Simulation summary

## aminated m-HfO₂(001) (3.8 bridging NH₂/nm², 3.8 bridging OH/nm²), etch step *Hf + *OH + HF(g) + NH3(g) → *Hf-F + H2O(g) + NH3(g) (HF turning OH into H2O, with NH3 as the proton's relay), 1.06 nm² cell
r2SCAN+rVV10 results
remark: other bonds change too; the surface is metastable, as it has a lower form
zero-point energy correction to the reaction energy, from separated reactants to separated products: 0.00 eV

## CH₃C(C)O on Ru(101̄5)
RPBE//rev-vdW-DF2 results
remark: the same calculation in rev-vdW-DF2 missed its lab check
formation energy (gas-phase references: CH₄, H₂O, H₂): 3.15 eV

## gas-phase dissociative ionization e⁻ + Se(NH2)(OiPr) → Se(NH2)⁺ + OiPr + 2 e⁻
PBE0-D3(BJ)//ωB97X-D3(BJ) results
remark: not checked against measurements
thermochemical threshold Eth(0 K): 10.76 eV

## a-In-Zn-O (cation ratio In:Zn = 1:2), nearest metal to an H on metal at interstitial H (charge -1)
HSE06 on r2SCAN geometries results
remark: such values missed their lab check; a learned potential made the glass; some sites may ionize in a larger cell; some sites aren't minima in HSE06; some sites include a lasting rearrangement of the glass; most sites probably have a lower form
absolute ⁶⁷Zn C_Q (mean of 7 sites where that metal is Zn): 21.2 MHz
7-site minimum of the magnitude of C_Q = eQV_zz/h for Zn-67 where the atom in question is Zn: 16.5 MHz
maximum magnitude of the ⁶⁷Zn quadrupolar coupling constant C_Q over 7 sites where that atom is Zn: 29.1 MHz
standard deviation (1σ) of the magnitude of the ⁶⁷Zn quadrupolar coupling constant C_Q over 7 Zn sites: 4.3 MHz

## cubic Au (space group Fm3̄m, no. 225), in tension along [110], other stresses relaxed
DFT-r2SCAN results
shortest Au–Au bond length at peak stress among bonds present in the unstrained crystal: 2.9 Å
max. Au-Au interatomic distance at max. stress (zero-strain neighbor list): 3.04 Å

## Zn on Hf's site near the interface of amorphous HfO2 on amorphous In3GaZn2O8, 5.8 Å into the amorphous HfO2 from interface 2, at a site bonded to 6 O
TASK results
remark: one site in one model; the same calculation in HSE06 missed its lab check
Hubbard U of the defect level, U_eff, with q = -1 as the middle charge state: -0.02 eV

## wurtzite GaN (space group P6₃mc, no. 186), P_{N}–Nᵢ, in its lowest form at each charge
DFT-r2SCAN results
remark: not checked against measurements
transition level ε(1+/0) measured from the VBM: 1.19 eV
pressure coefficient of ε(+1/0) − EV: 20 meV/GPa
pressure coefficient of the (+1/0) transition level relative to the conduction band, as depth below the CBM: 16 meV/GPa

## thermal ALD of iridium on the Ir(111) surface by sequential exposure to dicarbonyl(cyclopentadienyl)iridium(I) and CH₃OH, doses: 10 Pa for 2 s then 100 Pa for 10 s, with 5 s purges
a mean-field microkinetic model on rev-vdW-DF2 (worse than guessing on published processes) results
remark: this model missed its lab check; the precursor already loosens a ligand as it lands; the model has no sink for the precursor's carbon, so any that stays limits growth; no growth of Ir, with solid C favoured; that may be false, as this functional puts deposition too far uphill
net Ir deposition per ALD cycle at 100 °C: 0.00 atoms/nm²
net Ir deposition per ALD cycle at 200 °C: 0.00 atoms/nm²
net Ir deposition per ALD cycle at 300 °C: 0.00 atoms/nm²
net Ir deposition per ALD cycle at 400 °C: 0.00 atoms/nm²